First-principles data

crystal & symmetry & case & functional & result \\
\hline
NbCo4Cu & F-43m & - & MACE-MPA-0 (machine-learned potential) & volume per atom 12.1 Å^3/atom \\
Mn2SSe2 & - & 2D slab & rVV10 & ΔEf -0.39 eV/atom \\
Sn2Sb2O4ICl & Amm2 & - & r²SCAN & ΔEf -1.22 eV/atom \\
ordered NbSe0.5S0.5 & Pmm2 & 1:1 superlattice & HSE06 & density of electronic states g(E) within roughly 0.4 eV on either side of the Fermi level 0.458 states/eV per atom \\